{"formula": "trigonal LiAgPuCl6", "sg": "P-31c, no. 163", "xc": "r2SCAN+rVV10", "formation energy [eV per atom]": -1.81}
{"formula": "monoclinic RbTmCl4", "sg": "C2/c, no. 15", "xc": "r2SCAN+rVV10", "formation energy [eV per atom]": -2.58}
{"formula": "monoclinic In3Cr2Cl7", "sg": "C2/m, no. 12", "xc": "r2SCAN+U+rVV10", "formation energy [eV per atom]": -1.13}
{"formula": "orthorhombic Ti6FeRu5", "sg": "Immm, no. 71", "xc": "DFT (r2SCAN)", "formation energy [eV per atom]": -0.73}
{"formula": "orthorhombic LiAgCuBr4", "sg": "Imma, no. 74", "xc": "r2SCAN+U+rVV10", "formation energy [eV per atom]": -0.77}
{"formula": "rhombohedral KSeH", "sg": "R3m, no. 160", "experiment": "KSeH (R-3m): formation enthalpy = -35.9 kcal/mol (298 K)", "xc": "r2SCAN+rVV10", "formation energy [eV per atom]": -0.82}
{"formula": "tetragonal YZrP2", "sg": "P4/mmm, no. 123", "xc": "DFT (r2SCAN)", "formation energy [eV per atom]": -1.65}
{"formula": "triclinic EuFeP2O7", "sg": "P-1, no. 2", "xc": "r2SCAN+U", "formation energy [eV per atom]": -2.64}
{"formula": "orthorhombic CaCoF4", "sg": "Cmmm, no. 65", "xc": "r2SCAN+U", "formation energy [eV per atom]": -3.25}
{"formula": "monoclinic AgCdBr4", "sg": "P2/m, no. 10", "xc": "r2SCAN+rVV10", "formation energy [eV per atom]": -0.65}
{"formula": "rhombohedral TaNb6Ge", "sg": "R-3m, no. 166", "xc": "DFT (r2SCAN)", "formation energy [eV per atom]": -0.10}
{"formula": "Rb2AgBiF6", "sg": "P21/c", "xc": "DFT (r2SCAN)", "formation energy [eV per atom]": -2.46}